According to r2SCAN meta-GGA, monoclinic dicalcium hexaborate (P21/c) has a static dielectric constant of 7. At the r2SCAN meta-GGA level, LiSnP (R-3m) shows a static dielectric constant of 28. At the r²SCAN+rVV10 level, orthorhombic KGe7As8P3 (Pmc21) shows a static dielectric constant of 9. At the HSE06 hybrid DFT level, tetragonal FrLaO2 (I-42d) shows a static dielectric constant of 11. At the r2SCAN meta-GGA level, Ge2SiO6 (C2) shows a static dielectric constant of 5. At the r2SCAN meta-GGA level, trigonal boron trioxide (P32) shows a static dielectric constant of 6. In the lab, B2O3 (amorphous) shows a static permittivity of 3.2 (trace sodium oxide impurity). According to r2SCAN meta-GGA, trigonal titanium oxyfluoride (P3121) has a static dielectric constant of 28. At the r2SCAN meta-GGA level, PbCl2 (Fm-3m) shows a static dielectric constant of 34. As measured, PbCl2 (Pnma) has a static permittivity of 33.5 (293 K, at 500 kHz). At the r²SCAN+rVV10 level, hexagonal Na3SCl (P63mc) shows a static dielectric constant of 5. According to r2SCAN meta-GGA, triclinic CsKMo2S6 (P1) has a static dielectric constant of 9. At the r²SCAN+D4 level, monoclinic bismuth phosphate (P21/m) shows a static dielectric constant of 22. At the r²SCAN+rVV10 level, monoclinic Hg2As3Br (C2/c) shows a static dielectric constant of 19. According to r²SCAN+rVV10, trigonal Bi2GeTe4 (P-3m1) has a static dielectric constant of 217. At the r2SCAN meta-GGA level, hexagonal potassium strontium carbonate fluoride (P-6m2) shows a static dielectric constant of 11. According to r²SCAN+rVV10, rhombohedral Mg9Se8I2 (R-3m) has a static dielectric constant of 14. According to r2SCAN meta-GGA, orthorhombic KTaB2O6 (Pmn21) has a static dielectric constant of 12. At the r²SCAN+rVV10 level, tetragonal LaPS4 (I41/acd) shows a static dielectric constant of 10. According to r²SCAN+rVV10, rhombohedral P3NSe3 (R3) has a static dielectric constant of 11. At the r²SCAN+rVV10 level, NaAlSeS (Cc) shows a static dielectric constant of 8. According to r²SCAN+rVV10, orthorhombic BaPdS2 (Cmcm) has a static dielectric constant of 20. At the r2SCAN meta-GGA level, orthorhombic AcScO3 (Pnma) shows a static dielectric constant of 31. According to r2SCAN meta-GGA, ScHO (I41md) has a static dielectric constant of 9. At the r²SCAN+rVV10 level, triclinic HgAlS2 (P-1) shows a static dielectric constant of 11. According to r2SCAN meta-GGA, trigonal Sc2GaF9 (P-3m1) has a static dielectric constant of 7.